DFT results

TaN₂H₂ (No. 160) by r2SCAN+rVV10 → bulk modulus 90 GPa
Ba₂HfO₄ (No. 139) by r2SCAN+rVV10 → bulk modulus 124 GPa
GaB26As27 (F-43m) by r2SCAN → bulk modulus 137 GPa
RbScHf₃N₅ (No. 160) by r2SCAN → bulk modulus 170 GPa
Ti3Co4Al8 (Fm-3m) by r2SCAN → bulk modulus 158 GPa
Mo₃RhPt₂ (No. 51) by PBEsol → bulk modulus 304 GPa
Mo2PdB2 (Pmmn) by r2SCAN → bulk modulus 274 GPa
Ti₃W₁₀C₁₃ (No. 166) by r2SCAN → bulk modulus 370 GPa
NaCu₃Sn₂O₆ (No. 12) by r2SCAN → bulk modulus 117 GPa
W₄₂Tc₆Si₁₁ (No. 99) by r2SCAN → bulk modulus 293 GPa
La2NS (Fd-3m) by r2SCAN → bulk modulus 102 GPa
ZrTiRh (No. 38) by r2SCAN → bulk modulus 148 GPa